Simulation summary

Na4SeS5 (space group Cm, No. 8) by r2SCAN+rVV10 -> energy of mixing from Na2S3 and Na2Se3 in the Cmc21 structure 0.943 meV/atom